Simulation summary

A neutral Pt vacancy defect (Vac$_{Pt}$) in BaPtSb [P$\bar{6}$m2] (24 atoms per supercell, pure elements as reference) was studied in PET-OMat-S (machine-learned potential), where its E$_{f}$ equals 0.94 eV.

Within PET-OMAD-S (machine-learned potential), a neutral Mo vacancy defect (Vac$_{Mo}$) in MoRu [P$\bar{6}$m2] (Ru-rich case, periodic cell with 36 atoms) is found to have an E$_{f}$ of 2.68 eV.

Within DFT (LDA), a neutral H interstitial defect (H$_{i}$) in HgZnSeSO$_{8}$ [Pm] (24 atoms per supercell, pure elements as reference) (remark: doubtful: it includes the strain energy of another functional's geometry) is found to have an E$_{f}$ of -0.74 eV.

Within DFT-PBE, a neutral La vacancy defect (Vac$_{La}$) (13-fold site) in La$_{8}$Te [P$\bar{6}$2m] (Te-rich case, periodic cell with 27 atoms) (remark: doubtful: it includes the strain energy of another functional's geometry) is found to have an E$_{f}$ of 0.73 eV.

Within DFT-PBEsol, a neutral Ga vacancy defect (Vac$_{Ga}$) (site 1 of 5) in Ga$_{5}$AlSb$_{6}$ [P3m1] (36 atoms per supercell, pure elements as reference) is found to have an E$_{f}$ of 1.88 eV.

Within DFT (LDA), a neutral N antisite on the Cl site (N$_{Cl}$) in H$_{12}$CrN$_{4}$Cl$_{2}$I [C2/m] (40 atoms per supercell, pure elements as reference) (remark: doubtful: it includes the strain energy of another functional's geometry) is found to have an E$_{f}$ of 2.64 eV.

Within MACE-MPA-0 (machine-learned potential), a neutral As self-interstitial (As$_{i}$) in Ga$_{4}$AlAs$_{5}$ [Cm] (30 atoms per supercell, pure elements as reference) is found to have an E$_{f}$ of 2.79 eV.

A neutral Ni-on-Ge antisite (8-fold site) in PtNiGeSi [Pm] (32-atom cell, from the pure elements) was studied in DFT (r2SCAN) (remark: doubtful: it includes the strain energy of another functional's geometry), where its E$_{f}$ equals 1.06 eV.

A neutral Ca vacancy in CaF2 [Fm-3m] (24-atom cell, Ca-rich) was studied in optB88-vdW, where its E$_{f}$ equals 14.54 eV.

A neutral Sb vacancy defect (Vac$_{Sb}$) in NiFeSb [R3m] (24 atoms per supercell, pure elements as reference) was studied in DFT (r2SCAN), where its E$_{f}$ equals 3.59 eV.

Within MACE-MPA-0 (machine-learned potential), a neutral B vacancy in TiB [Pnma] (32-atom cell, Ti-rich) is found to have an E$_{f}$ of 1.23 eV.

Within DFT (LDA), a neutral In antisite on the Sb site (In$_{Sb}$) (site 1 of 6) in In$_{2}$Ga$_{3}$AlSb$_{6}$ [P1] (24 atoms per supercell, pure elements as reference) (remark: doubtful: it includes the strain energy of another functional's geometry) is found to have an E$_{f}$ of 1.15 eV.

A neutral Al antisite on the In site (Al$_{In}$) in InAlN$_{2}$ [I$\bar{4}$2d] (32 atoms per supercell, pure elements as reference) was studied in DFT-PBEsol, where its E$_{f}$ equals -2.47 eV.

A neutral S vacancy defect (Vac$_{S}$) (site 4 of 4) in Ta$_{3}$NbS$_{8}$ [Cm] (24 atoms per supercell, pure elements as reference) was studied in DFT (LDA) (remark: doubtful: it includes the strain energy of another functional's geometry), where its E$_{f}$ equals 2.96 eV.

Within DFT-PBE, a neutral Zr vacancy (site 3 of 3) in Zr3NbN4 [I4/mmm] (32-atom cell, from the pure elements) (remark: doubtful) is found to have an E$_{f}$ of 2.81 eV.

A neutral Be antisite on the Zn site (Be$_{Zn}$) in BeZnSe$_{2}$ [P3m1] (36 atoms per supercell, pure elements as reference) was studied in DFT (LDA), where its E$_{f}$ equals -0.46 eV.

A neutral vacancy on the Te sublattice (V_Te) in In4TeSeS2 [P3m1, trigonal] (32-atom cell, chemical potentials of the pure elements) was studied in MACE-MPA-0+D3(BJ) (machine-learned potential), where its E$_{f}$ equals 1.26 eV.

A neutral N vacancy defect (Vac$_{N}$) (next to 4 Sc) in Sc$_{2}$GaAlN$_{4}$ [P3m1] (32 atoms per supercell, pure elements as reference) was studied in DFT-PBEsol, where its E$_{f}$ equals 4.53 eV.

Within DFT (LDA), a neutral In vacancy in InGa3Se4 [P3m1] (32-atom cell, from the pure elements) (remark: doubtful: it includes the strain energy of another functional's geometry) is found to have an E$_{f}$ of 3.03 eV.

A neutral O vacancy (next to 4 Mg and 2 Zn) in Mg5Zn2O7 [C2/m] (42-atom cell, from the pure elements) was studied in SevenNet-0 (machine-learned potential), where its E$_{f}$ equals 5.90 eV.

A neutral N vacancy defect (Vac$_{N}$) (site 4 of 5) in Ta$_{2}$W$_{2}$MoN$_{5}$ [P3m1] (40 atoms per supercell, pure elements as reference) was studied in DFT-PBEsol, where its E$_{f}$ equals 2.02 eV.

Within DFT (LDA), a neutral Ti antisite on the Sn site (Ti$_{Sn}$) in TiSnTe$_{4}$ [P2/m] (24 atoms per supercell, pure elements as reference) is found to have an E$_{f}$ of -1.66 eV.

A neutral Ta-on-Mo antisite in TaMoN2 [P-3m1] (36-atom cell, from the pure elements) was studied in DFT (LDA), where its E$_{f}$ equals -1.22 eV.

A neutral As vacancy defect (Vac$_{As}$) in Ga$_{4}$AsP$_{3}$ [P$\bar{4}$3m] (32 atoms per supercell, pure elements as reference) was studied in DFT (LDA) (remark: doubtful: it includes the strain energy of another functional's geometry), where its E$_{f}$ equals 3.82 eV.